compound & space group & case & theory & remark & result & experimental value \\
\hline
monoclinic Cs$_2$HAsO$_4$·2H$_2$O & No. 14 & - & r2SCAN & without LO-TO splitting & highest zone-center phonon 3423 cm⁻¹ & - \\
tetragonal BaSeS$_2$ & No. 113 & - & r2SCAN and r2SCAN+rVV10 & - & largest Pockels coefficient 0.94 pm/V; largest n3r 15.2 pm/V; largest n3r over the permittivity along the field 1.32 pm/V & - \\
wurtzite cadmium(II) oxide & - & conduction electrons & HSE06+SOC & - & highest power factor over relaxation time (300 K) 1.6 ×10¹⁰ W/(m K² s); highest power factor over relaxation time (600 K) 4.5 ×10¹⁰ W/(m K² s); highest power factor over relaxation time (900 K) 8.1 ×10¹⁰ W/(m K² s) & - \\
monoclinic Bi$_5$CuS$_8$ & No. 5 & - & r2SCAN & - & isochoric specific heat at 298 K 0.242 J/(g K) & - \\
Cs6InAs3 & P21/m & - & r2SCAN+rVV10 & - & rms displacement at 298 K (Cs, a) 0.176 Å; rms displacement at 298 K (Cs, b) 0.167 Å; rms displacement at 298 K (Cs, c) 0.175 Å; rms displacement at 298 K (In, a) 0.129 Å; rms displacement at 298 K (In, b) 0.124 Å; rms displacement at 298 K (In, c) 0.126 Å & - \\
monoclinic CaP$_2$N$_4$ & No. 9 & valence-band holes & r2SCAN+SOC & - & Seebeck coefficient at 300 K (doping 1e+18 per cm³) 614 μV/K; Seebeck coefficient at 300 K (doping 1e+19 per cm³) 416 μV/K; Seebeck coefficient at 300 K (doping 1e+20 per cm³) 228 μV/K; Seebeck coefficient at 300 K (doping 1e+21 per cm³) 86 μV/K & - \\
CuV2O6 & P-1 & - & PBEsol+U & without LO-TO splitting & highest zone-center phonon 968 cm⁻¹ & - \\
monoclinic gadolinium disulfide & No. 14 & - & r2SCAN & - & energy above hull 5 meV/atom; cohesive energy 5.29 eV/atom; density 5.91 g/cm³ & GdS2 (phase not stated): density = 5.98 g/cm³ (x-ray) \\